Calculated properties

Q: What does r²SCAN ΔSCF on r²SCAN+rVV10 geometries give for an F atom (in ClF, which has no bond to the surface; bonded to Cl) of reacted ClF3 (split into ClF2 (with no bond to the surface) and F (on H)) on AlN(0001) with 75% NH₂ and 25% NH₃ on the top-layer Al sites (1.00 nm⁻² coverage) (remark: not checked against measurements; the slab has an unscreened polarization field; other products may be lower)?
A: The F 1s CLS, initial-state component, relative to F bonded to Cl in ClF₃(g), 3-atom mean is -3.57 eV.

Task: estimate the DFT-r2SCAN result for an added helium atom in amorphous Ta₃₆Si₁₄N₅₀ (in one cell, at the highest saddle of the easiest endless path, with nearby atoms Ta 1.84, Si 2.06, N 2.17 Å away) (remark: a learned potential made the glass).
Answer: Bader charge on He -0.08 e, approximate volume change per added He atom 9.4 Å3 and maximum atomic displacement in the host (occurring for Si) 1.09 Å

Q: What does DFT-r2SCAN give for MgZnO₂ (Pmc21) with F replacing 3.12% of the O atoms, i.e. 1.3×10²¹ F atoms per cm³ (ordered alloy, periodic array of neutral dopants, site beside 2 Mg and 2 Zn, at the undoped r2SCAN lattice, site symmetry m, no spin-orbit coupling) (remark: the same calculation in HSE06 missed its lab check; another form is close in energy, and other methods may prefer it)?
A: The Fermi energy referenced to the VBM is 3.643 eV, the optical band gap widening is 0.998 eV, the electron Drude effective mass is 0.517 m_e and the unscreened plasma frequency is 1.88 eV.

Q: What does DD-r²SCAN give for W on Hf's site in HfO2 in Pca21 (net spin 1 μB at charge -5 and 0 μB at charge -6) (remark: one charge is never the lowest (negative U); the same atoms are lower as another defect; an unsure charge correction)?
A: The mass-weighted atomic displacement between the relaxed -5 and -6 charge states is 7.28 amu^½ Å and the maximum atomic displacement between charge states -5 and -6 is 0.45 Å.

Q: What does DD-PBE0 on HSE06 geometries give for cobalt replacing zirconium (Co_Zr) in monoclinic ZrO₂ (charge +2, spin 5/2, about C1 symmetry, nucleus: O with 1 Co at 1.73 Å and 2 Zr at 2.26 Å, 1.73 Å from the atom with the most spin) (remark: a lower, rearranged state exists; the ground state is unsure)?
A: The Fermi contact hyperfine coupling a_iso of ¹⁷O is -8.45 MHz, the ¹⁷O anisotropic hfi parameter (A∥ − a)/2 is -6.93 MHz, the oxygen-17 quadrupole coupling constant (QCC) is -3.71 MHz and the site spin magnetisation (Voronoi-cell integration) is 0.369 electrons.

Q: What does DFT-r2SCAN give for polar orthorhombic (Pca21) HfO₂ with Sc on 6.25% of the cation sites and compensating vacancies on 1.56% of the O sites ((111) epitaxial film, biaxial strain of 0%, alloy modelled by one Hf₃₀Sc₂O₆₃ SQS, spatially uniform switching where the spacer layers turn polar and the polar layers turn into spacers) (remark: not checked against measurements)?
A: The activation barrier for ferroelectric switching is 69.5 meV per formula unit, the energy of the polarization-reversed state with respect to the starting state, for a fixed dopant arrangement is 11.8 meV per formula unit and the ferroelectric polarization P_s along c, half of the total reversal 2P_s is 48.8 μC cm⁻².

Task: estimate the DFT-r2SCAN result for wurtzite ZnO doped with Sn (2.08% of cation sites), charge-compensated by cation vacancies (2.08% of cation sites) (unstressed, disorder represented by a single Zn₄₆SnO₄₈ quasirandom cell) (remark: not checked against measurements).
Answer: electromechanical coupling coefficient k_t² 10.5 %

Q: What does DFT-r2SCAN give for mode I cleavage on (100) in Pb in Fm-3m (cleaved between atomic layers spaced 2.50 Å apart)?
A: The normal traction T_n at rigid opening δ = 0.15 Å is 1.98 GPa, the normal traction T_n at rigid opening δ = 0.3 Å is 3.22 GPa, the normal traction T_n at rigid opening δ = 0.45 Å is 3.98 GPa, the normal traction T_n at rigid opening δ = 0.6 Å is 4.33 GPa, the normal traction T_n at rigid opening δ = 0.72 Å is 4.41 GPa and the normal traction T_n at rigid opening δ = 0.8 Å is 4.37 GPa.